Computed values

- Hf₂Ga (I4/mcm), dilute Pt impurity: r2SCAN (remark: it replaces Ga) solution energy at the solubility limit 0.42 eV, volume change 0.0 Å³ per solute atom
- SmIr₂Si₂ (I4/mmm), dilute Y impurity: r2SCAN (remark: it replaces Sm) solution energy at the solubility limit 0.01 eV, volume change -1.5 Å³ per solute atom
- HfMoN₂ (Pnma), dilute V impurity: r2SCAN (remark: it replaces Mo) solution energy at the solubility limit -0.03 eV, volume change -2.3 Å³ per solute atom
- Cr₅Ge₃ (I4/mcm), dilute B_Ge: r2SCAN solution energy at the solubility limit 1.25 eV, volume change -16.1 Å³ per solute atom
- Sc5Si3 (P63/mcm), dilute B solute on Si's site: r2SCAN solution energy at the solubility limit 0.93 eV, volume change -9.4 Å³ per solute atom
- Ti2Ag (I4/mmm), dilute Mn solute: r2SCAN (remark: it replaces Ag) solution energy at the solubility limit 0.56 eV, volume change -1.3 Å³ per solute atom, μ_solute 3.9 μ_B
- NiPd₂Te₂ (Ibam), dilute Se impurity: r2SCAN (remark: it replaces Te) solution energy at the solubility limit 0.37 eV, volume change -4.8 Å³ per solute atom
- L12 ScAl3 (Pm-3m), dilute Ti solute: r2SCAN (remark: it replaces Sc) solution energy at the solubility limit 0.15 eV, volume change -6.9 Å³ per solute atom
- tetragonal diiron boride (I4/mcm), dilute Cu impurity: r2SCAN (remark: it replaces Fe) solution energy at the solubility limit 0.69 eV, volume change 0.1 Å³ per solute atom
- niobium arsenide (I4₁md), dilute Fe impurity: r2SCAN (remark: it replaces Nb) solution energy at the solubility limit 1.28 eV, volume change -2.2 Å³ per solute atom, μ_solute 3.1 μ_B
- antiperovskite Sc3InN (Pm-3m), dilute Te solute: r2SCAN (remark: it replaces In) solution energy at the solubility limit 1.47 eV, volume change -1.2 Å³ per solute atom
- YAg₂Si₂ (I4/mmm), dilute As impurity: r2SCAN (remark: it replaces Si) solution energy at the solubility limit 1.48 eV, volume change 4.8 Å³ per solute atom
- Cr₃B₄ (Immm), dilute Cu impurity: r2SCAN (remark: it replaces Cr) solution energy at the solubility limit 0.91 eV, volume change 0.1 Å³ per solute atom
- La₅Ir₂ (C2/c), dilute Mn impurity: r2SCAN (remark: it replaces Ir) solution energy at the solubility limit 0.50 eV, volume change 5.3 Å³ per solute atom, μ_solute -3.8 μ_B
- Cu₃Sn (P6₃/mmc), dilute Al impurity: r2SCAN (remark: it replaces Sn) solution energy at the solubility limit 0.12 eV, volume change -7.2 Å³ per solute atom
- TlEuS₂ (R-3m), dilute Al impurity: r2SCAN+rVV10 (remark: it replaces Eu) solution energy at the solubility limit 0.85 eV, volume change -20.4 Å³ per solute atom
- kagome FeSn (P6/mmm), dilute Cu solute: r2SCAN (remark: it replaces Fe) solution energy at the solubility limit 0.32 eV, volume change 1.8 Å³ per solute atom
- titanium aluminum carbide 312 MAX phase, dilute Cu impurity: r2SCAN (remark: it replaces Al) solution energy at the solubility limit 0.97 eV, volume change -0.9 Å³ per solute atom
- Nb₃Se₄ (P6₃/m), dilute Pd impurity: r2SCAN (remark: it replaces Se) solution energy at the solubility limit 1.24 eV, volume change -0.6 Å³ per solute atom
- ZrCuSiP (P4/nmm), dilute Sr solute: r2SCAN (remark: it replaces Zr) solution energy at the solubility limit 2.47 eV, volume change 13.5 Å³ per solute atom
- WFe₂P₁₂ (Pbcn), dilute Al impurity: r2SCAN (remark: it replaces Fe) solution energy at the solubility limit 0.79 eV, volume change 12.2 Å³ per solute atom
- zinc-blende mercury selenide (F-43m), dilute Fe impurity: r2SCAN+rVV10 (remark: it replaces Hg) solution energy at the solubility limit 0.39 eV, volume change -14.0 Å³ per solute atom, μ_solute 3.4 μ_B
- WTe2 (Pmn21), dilute Al solute: r2SCAN+rVV10 (remark: it replaces W) solution energy at the solubility limit 1.73 eV, volume change 8.9 Å³ per solute atom
- ZrRh (Pnma), dilute Al impurity: r2SCAN (remark: it replaces Zr) solution energy at the solubility limit 0.80 eV, volume change -7.0 Å³ per solute atom
- Cr3Ge (Pm-3n), dilute Ga solute: r2SCAN (remark: it replaces Ge) solution energy at the solubility limit 0.37 eV, volume change 3.4 Å³ per solute atom
- Ni3Si (Pm-3m), dilute Ba solute: r2SCAN (remark: it replaces Si) solution energy at the solubility limit 4.76 eV, volume change 18.1 Å³ per solute atom
- BaNb₇O₉ (P4/mmm), dilute Si impurity: r2SCAN (remark: it replaces Nb) solution energy at the solubility limit 3.95 eV, volume change -1.6 Å³ per solute atom
- Hf₅Al₃N (P6₃/mcm), dilute Sn impurity: r2SCAN (remark: it replaces Al) solution energy at the solubility limit -0.17 eV, volume change 4.3 Å³ per solute atom
- CsCl-type PdIn, dilute Mn impurity: r2SCAN (remark: it replaces In) solution energy at the solubility limit -0.02 eV, volume change -4.4 Å³ per solute atom, μ_solute 4.3 μ_B
- LaNiSn (Pnma), dilute Y solute: r2SCAN (remark: it replaces La) solution energy at the solubility limit 0.39 eV, volume change -4.5 Å³ per solute atom
- L10 MnIr (P4/mmm), dilute Hf solute: r2SCAN (remark: it replaces Mn) solution energy at the solubility limit 0.78 eV, volume change 9.6 Å³ per solute atom
- ThRu₂Si₂ (I4/mmm), dilute Ag impurity: r2SCAN (remark: it replaces Ru) solution energy at the solubility limit 0.75 eV, volume change 2.5 Å³ per solute atom